Task: estimate the DD-RSH-CAM with spin-orbit coupling result for RbICl2 [Pa-3].
Answer: theoretical DD-RSH-CAM minimum direct gap minus fundamental gap 0.05 eV

Q: What does HSE06 hybrid DFT give for Pt2Se6Zr [#164]?
A: The theoretical minimum direct band gap is 1.43 eV.